Simulation summary

At the r2SCAN meta-GGA level, beryllium sulphide (space group P42/mnm, tetragonal) (+4.5% biaxial strain in the (001) plane, other dimensions held) shows a mean nearest-neighbour distance of 2.132 Å, a shortest S nearest-neighbour distance of 2.132 Å and a longest S–neighbour distance in the first coordination sphere of 2.212 Å.
At the HSE06 hybrid DFT level, cadmium germanium phosphide chalcopyrite (-3% biaxial strain in the (110) plane, other dimensions held) shows a mean nearest-neighbour distance of 2.342 Å, a shortest Ge nearest-neighbour distance of 2.288 Å and a longest Ge–neighbour distance in the first coordination sphere of 2.299 Å.
At the r2SCAN meta-GGA level, ordered AlP0.6Sb0.4 (space group R3m, rhombohedral) (on the lattice of Ga5P3Sb2) shows a mean nearest-neighbour distance of 2.432 Å and an average Al-site bond length (4 nearest neighbors) of 2.486 Å.
At the r²SCAN+D3(BJ) level, ZnAl2SnO6 (zinc aluminum tin oxide) (space group P-3m1, trigonal) (on the lattice of CdAl2SnO6) shows a mean nearest-neighbour distance of 1.893 Å and an average Zn-site bond length (6 nearest neighbors) of 2.124 Å.
At the DFT (PBEsol) level, AlGaNAs (space group R3m, rhombohedral) (+2.4% shear strain between [0001] and [11-20]) shows a mean nearest-neighbour distance of 2.082 Å, a shortest Ga nearest-neighbour distance of 1.973 Å and a longest Ga–neighbour distance in the first coordination sphere of 1.973 Å.
According to r2SCAN meta-GGA, Al2Ga2N3As (space group Cmm2, orthorhombic) (on the lattice of Ga2Al2N3P) has a mean nearest-neighbour distance of 1.990 Å and an average As-site bond length (4 nearest neighbors) of 2.243 Å.
At the DFT (PBEsol) level, zirconium fluoride (space group Fddd, orthorhombic) (on the lattice of PtF4) shows a mean nearest-neighbour distance of 2.085 Å and an average Zr-site bond length (6 nearest neighbors) of 2.127 Å.
At the r2SCAN meta-GGA level, Cu2ScLaO2Te2 (space group P4mm, tetragonal) (on the lattice of LuScCu2O2Te2) shows a mean nearest-neighbour distance of 2.388 Å and an average La-site bond length (4 nearest neighbors) of 2.349 Å.
According to r2SCAN meta-GGA, Ba2ZnCd (space group P4/mmm) (on the lattice of Ba2ZnIn) has a mean nearest-neighbour distance of 3.631 Å and an average Cd-site bond length (8 nearest neighbors) of 3.631 Å.
According to HSE06 hybrid DFT, Pb2GeSSe2 (space group I4mm, tetragonal) (on the lattice of Pb2SnSSe2) has a mean nearest-neighbour distance of 2.722 Å and an average Ge-site bond length (6 nearest neighbors) of 3.012 Å.
At the r2SCAN meta-GGA level, CoCu2In (space group P4/mmm) (on the lattice of PdCu2In) shows a mean nearest-neighbour distance of 2.732 Å and an average Co-site bond length (12 nearest neighbors) of 2.740 Å.
According to r2SCAN meta-GGA, Y2ScInN4 (yttrium scandium indium nitride) (space group Cmmm, orthorhombic) (-3% uniaxial strain along [010], other dimensions held) has a mean nearest-neighbour distance of 2.296 Å, a shortest In nearest-neighbour distance of 2.374 Å and a longest In–neighbour distance in the first coordination sphere of 2.429 Å.